Pt$_5$Ir$_4$Rh$_4$ (space group I4/m) was studied in r²SCAN, where its ⟨ε$_2$^inter⟩ (800–2500 nm) equals 96.

Within r²SCAN, AmOBr (space group P4/nmm) is found to have a ⟨ε$_2$^inter⟩ (800–2500 nm) of 2.3.

Within r²SCAN, Cu$_4$Ca$_2$AsP$_3$ (space group P-4m2) is found to have a ⟨ε$_2$^inter⟩ (800–2500 nm) of 15.

Within r²SCAN, In$_4$AgSc$_5$ (space group P4/mmm) is found to have a ⟨ε$_2$^inter⟩ (800–2500 nm) of 32.

GaCu$_2$SrSi (space group Imm2) was studied in r²SCAN, where its ⟨ε$_2$^inter⟩ (800–2500 nm) equals 20.

Within r²SCAN, AlTa (space group Cmcm) is found to have a ⟨ε$_2$^inter⟩ (800–2500 nm) of 26.

Within r²SCAN, CdPt$_5$As (space group P4/mmm) is found to have a ⟨ε$_2$^inter⟩ (800–2500 nm) of 43.

ZnRuNiNb (space group I-4m2) was studied in r²SCAN, where its ⟨ε$_2$^inter⟩ (800–2500 nm) equals 30.